{"compound": "Sr2ScO3Cl", "space_group": "P4/nmm", "system": "(100) surface, 10.2 Å film", "method": "BEEF-vdW", "remark": "doubtful: it includes the strain energy of another functional's geometry", "surface energy [J/m²]": 0.79}
{"compound": "Hf2ZrCoCu2Al3(010) surface", "space_group": "Amm2", "system": "11.1 Å thick film", "method": "HSE12s", "work function [eV]": 3.47}